## cubic SrTiO3 (Pm-3m), K on Ti's site, with the pure elements as reservoirs
r2SCAN with HSE06 band edges results
remark: not converged with the cell's size; not checked against measurements
midgap formation energy: 11.16 eV
equilibrium charge state for a mid-gap Fermi level: -3 e

## gallium zinc oxide (amorphous, 1 Ga per 2 Zn), O atom (bonded to 1 Ga and 2 Zn; to 2 Ga and 2 Zn without the defect; 3.22 Å from the defect) at an O vacancy holding one H (charge -1; as H on metal; the missing O was bonded to 1 Ga and 2 Zn; nearest metals Zn at 1.3 Å, Zn at 2.0 Å, Ga at 2.7 Å, Ga at 3.2 Å and Ga at 3.4 Å)
LAK on r2SCAN geometries results
remark: such values missed their lab check; a learned potential made the glass; metals trap two of the electrons, and in HSE06 such forms are almost never as stable as charge +1; the sign means little, as η is near 1
C_Q(¹⁷O): -2.87 MHz

## bare Cu(111), C atom (bonded to H, 2 C and Sc, and to Cu of the surface) of intact adsorbed ScCp3, coverage 1.14 per nm²
PBEsol ΔSCF on r2SCAN+rVV10 geometries results
remark: not checked against measurements; partly dissociated, with a bond stretched by over 18%
core-level C 1s binding-energy shift (relative to C bonded to H, 2 C and Sc in gaseous ScCp3, after adding the adsorbate-free surface's work function): -0.58 eV

## beta-gallium oxide (C2/m), Si at the Ga position next to Fe at the Ga position, charge +1, spin 5/2, on the Ga site with 4 O at a mean 1.84 Å and the Ga site with 6 O at a mean 2.00 Å, about Cs symmetry, nucleus: O with 3 Ga at 1.87 to 2.09 Å and 1 Fe at 2.12 Å, 2.12 Å from the atom with the most spin, mean of 2 alike
HSE results
isotropic hyperfine parameter a for ¹⁷O: -9.46 MHz
¹⁷O dipolar hyperfine coupling T (A∥ = a_iso + 2T): -2.53 MHz
electric quadrupole interaction constant eQV_zz/h of O-17: -2.54 MHz
EFG asymmetry parameter η: 0.53
local spin population from Voronoi analysis: 0.072 electrons
s-orbital spin population in the atom's PAW sphere: 0.006 electrons

## wurtzite gallium nitride (P6_3mc), Sc at the Ga position next to F at the N position, N↑ − N↓ equivalent to 1 μB at q = +1 and 0 μB at q = 0
HISS results
remark: one charge is never the lowest (negative U); it has rearranged away from the named sites
configuration-coordinate difference ΔQ between the q = +1 and q = 0 equilibrium geometries: 3.25 amu^½ Å
largest single-atom relaxation between charge states +1 and 0: 0.46 Å

## monoclinic ZrO2 (P21/c), Mg on Zr's site next to Sc on Zr's site, charge -1, atom: Sc with 6 O at 2.08 to 2.26 Å, part of the defect
r²SCAN results
net Bader charge on Sc in the ground state: 2.09 e

## ZrSi2 (Cmcm), Cd migration by the vacancy mechanism, on Si's site, paired with a vacancy of Si, axes c < a < b
r²SCAN results
remark: this method missed its lab check
diffusion activation energy at constant vacancy concentration: 1.42 eV

## indium gallium oxide (amorphous, 1 In per 5 Ga), H atom (neighbours Ga at 1.59 Å (which has 3 O); nearest O at 2.59 and 2.69 Å) at an O vacancy holding one H (charge +1; as H on metal; the missing O was bonded to 4 Ga; nearest metals Ga at 1.9 Å, Ga at 2.2 Å, Ga at 2.3 Å, Ga at 2.5 Å and Ga at 3.3 Å)
LAK on r2SCAN geometries results
remark: such values missed their lab check, which had only other elements; a learned potential made the glass
²H quadrupolar coupling constant (C_Q): 0.076 MHz
EFG asymmetry parameter η: 0.11

## wurtzite aluminum nitride, Pd at the Al position, charge -2, spin 1/2, about Cs symmetry, nucleus: Al with 4 N at 1.82 to 1.91 Å, 3.11 Å from the atom with the most spin, mean of 2 alike
PBEsol on HSE06 geometries results
remark: the isotropic part lacks core polarization
isotropic component of the aluminum-27 hyperfine interaction: 4.23 MHz
²⁷Al dipolar hyperfine coupling b (A_∥ = a_iso + 2b): -0.70 MHz

## ordered Hf0.5Zr0.5O2 (Pc), W at the Hf position, polar orthorhombic phase, Hf and Zr in alternate (001) planes, charge -1, spin 3/2, about C1 symmetry, nucleus: O with 1 Zr at 2.11 Å, 1 Hf at 2.12 Å and 1 W at 2.13 Å, 2.13 Å from the atom with the most spin
r2SCAN on HSE06 geometries results
remark: the sign means little, as η is near 1
electric quadrupole interaction constant eQV_zz/h of O-17: 1.98 MHz

## near-interface O vacancy in a-SiO2/β-Ga2O3(-201), β-Ga2O3 side of interface 2, 3.8 Å deep, site bound to 3 Ga atoms
TASK results
remark: one site in one model; the same calculation in HSE06 missed its lab check
(+2/0) defect level above E_V of β-Ga2O3: 2.03 eV

## TaCl5 on the Al-terminated (110) surface of Al3Ta precovered with 4.3 I/nm², surface cell area 1.4 nm²
optB88-vdW//rev-vdW-DF2 results
remark: the same calculation in rev-vdW-DF2 missed its lab check on clean surfaces; it binds differently on the clean surface
change in adsorbate binding energy from the clean surface (positive = weakened, negative = strengthened): 1.42 eV

## non-crystalline In–Ga–Zn oxide with [In]:[Ga]:[Zn] = 1:3:6, 17 non-hydroxyl O atoms (those within 4 Å of the defect) at an O vacancy holding two H (charge +2; as one H on metal and a hydroxyl; the missing O was bonded to 1 Ga and 3 Zn; nearest metals Ga at 1.6 Å, Zn at 2.1 Å, Zn at 2.1 Å, Zn at 2.6 Å and In at 3.4 Å)
r²SCAN results
remark: not checked against measurements; a learned potential made the glass; without the cell's charged background, about 0.2 eV higher per unit of positive charge
average O 1s XPS binding-energy shift (initial-state approximation, referenced to the same atoms without the defect): 0.22 eV

## an extra Ni atom in amorphous GeO2, mean over cells' lowest sites
HSE06 on r2SCAN geometries results
remark: not checked against measurements; a learned potential made the glass; charge or spin leaves the guest in some cells; this method may prefer other sites; inside a band
triple donor level (2+/3+) above E_v: -0.57 eV

## 4H-silicon carbide, As at an interstitial site, 4H phase, in the +5 charge state
HSE06 (partly with r2SCAN force constants) + T-matrix results
remark: not checked against measurements; the defect's scattering is probably a little low; a charged defect's resonance can depend on the cell's size; from a small supercell, whose images affect the defect strongly
lowest resonance frequency in phonon scattering from the phase shifts, including broad resonances: 6.8 THz

## α-cristobalite SiO2(101) with 4.9 single silanols per nm², reaction O-SiH2(OH)* + H2O → O-SiH(OH)2* + H2 (co-reactant's ligand exchange; following O-H* + SiH2(NEt2)2 → O-SiH2(NEt2)* + HNEt2 and then O-SiH2(NEt2)* + H2O → O-SiH2(OH)* + HNEt2; the grafted Si is bonded to one O of the surface), 1.63 nm² cell
transition-state theory on rev-vdW-DF2//r2SCAN+rVV10 results
remark: r2SCAN+rVV10 missed its lab check on barriers; a higher saddle may lie on the way
decadic logarithm of the rate of passage over the barrier (s⁻¹ per empty site) starting from gas at 1 Torr and 100 °C: -8.1
decadic logarithm of the rate of passage over the barrier (s⁻¹ per empty site) starting from gas at 1 Torr and 200 °C: -6.4
decadic logarithm of the rate of passage over the barrier (s⁻¹ per empty site) starting from gas at 1 Torr and 300 °C: -5.3
decadic logarithm of the rate of passage over the barrier (s⁻¹ per empty site) starting from gas at 1 Torr and 400 °C: -4.5
log10 of the first-order rate constant in s⁻¹ for barrier crossing from the adsorbed state at 100 °C: -6.0
log10 of the first-order rate constant in s⁻¹ for barrier crossing from the adsorbed state at 200 °C: -2.5